DFT results

Ba2GaVO6 [Pmm2] by PET-OMAD-S (machine-learned potential) (remark: without LO-TO splitting) → highest phonon wavenumber at q = 0 (without LO–TO splitting) 700 cm-1
Ag2BaSnS4 [C2/m] by SCAN (remark: doubtful) → density of states N(E) averaged over approximately EF ± 0.2 eV 0.191 states/eV per atom
MnCoPtCu [Pmmm] by MACE-MPA-0 (machine-learned potential) → lowest optical phonon frequency at Γ (imaginary shown as negative) 130.3 cm-1
FePtNi2 [Pmma], (100) biaxial strain, ε = +3% by LAK → density of states N(E) averaged over approximately EF ± 0.2 eV 0.509 states/eV per atom, spin polarisation of the electronic states near the Fermi level -53.78 %, maximum local spin moment 3.406 Bohr magnetons